{"compound": "CaCu₂O₂", "space_group": "I4₁/amd", "method": "r²SCAN+rVV10", "incompressibility [GPa]": 96}
{"compound": "Hf₆O", "space_group": "R3̄", "method": "the RPA on formation and cohesion (on r²SCAN's orbitals)", "cohesive energy in the random-phase approximation [eV atom⁻¹]": 6.63, "RPA formation energy [eV atom⁻¹]": -0.84}
{"compound": "Hf₅TaOs₄", "space_group": "P4/mmm", "system": "compare: mixture", "method": "DFT-LDA", "calculated LDA band gap [eV]": 0.00}
{"compound": "Cs2Ca3Br8", "space_group": "C2/m", "method": "r²SCAN+rVV10", "ρ [g cm⁻³]": 3.26, "formation energy with respect to competing phases [meV/atom]": 43, "atomisation energy per atom [eV atom⁻¹]": 3.76}
{"compound": "Al₄GeO₈", "space_group": "C2/m", "method": "G0W0 with the Bethe-Salpeter equation (from r²SCAN)", "calculated optical energy gap from BSE on top of G0W0 [eV]": 6.47, "energy of the lowest-lying direct excitonic state at the G₀W₀+BSE level [eV]": 6.53, "calculated exciton binding energy included in the optical gap [eV]": 0.81}
{"compound": "Mn3Ga4", "space_group": "C2/m", "system": "(101) surface", "method": "r2SCAN meta-GGA", "γ_surf [J m⁻²]": 1.14}
{"compound": "Ca₂H₃Cl", "space_group": "P3̄m1", "system": "(011̄1) face", "method": "r2SCAN meta-GGA", "γ_surf [J m⁻²]": 0.54}
{"compound": "Li2CrO3", "space_group": "C2/c", "method": "r²SCAN+U", "formation energy per atom [eV atom⁻¹]": -2.25}